Calculated properties

Within TASK, a near-interface Si vacancy, SiO2 on relaxed (001) Si0.5Ge0.5 (z = 3.3 Å into Si0.5Ge0.5, with z = 0 at interface 2, site surrounded by 2 Ge and 2 Si nearest neighbours) (remark: one site in one model; a nearby site is lower; a lower state of another sort isn't counted; the same calculation in HSE06 missed its lab check) is found to have a transition level above valence band of Si0.5Ge0.5 (-1/-2) of 0.79 eV.